AuRhO2 (R-3m) | PBEsol | enthalpy of formation: -0.5 eV/atom